At the PBEsol level, InAsCrO6 in P312 (remark: doubtful: the cell and its end members may not have kept one structure) shows an energy of mixing from In2CrO6 and As2CrO6 in the P-31m structure of -32.55 meV/atom.